DFT results

compound	symmetry	system	theory	result
W2C	P-31m	-	r2SCAN	DOS within ~0.4 eV of E_F 0.528 states/eV per atom
hexagonal thallium	No. 194	In_Tl, site fraction 1/36	r2SCAN	DOS within ~0.4 eV of E_F 0.413 states/eV per atom
C15 ScAl2	Fd-3m	Hf substituting for Sc, 12.5% Hf	r2SCAN+D3(BJ)	DOS within ~0.4 eV of E_F 0.458 states/eV per atom
TaNbN2	P-6m2	neutral N vacancy, 48-atom cell	PBE	DOS within ~0.4 eV of E_F 0.246 states/eV per atom
Si3C2Ge	Pmm2	-	PBEsol	DOS within ~0.4 eV of E_F 0.134 states/eV per atom
tetragonal Ba₂TiNbO₆	No. 123	Cl_O (next to 1 Nb and 1 Ti), 16.7% Cl-doped	RPBE	DOS within ~0.4 eV of E_F 0.340 states/eV per atom
trigonal TaNbN	No. 156	W_Nb, site fraction 1/9	r2SCAN+SOC	DOS within ~0.4 eV of E_F 0.402 states/eV per atom
trigonal Pt₄S₂SbSe₅	No. 156	large pair separation	PBE+D3(BJ)	DOS within ~0.4 eV of E_F 0.264 states/eV per atom; pairwise interaction energy ΔE_int (positive = repulsive) -0.149 eV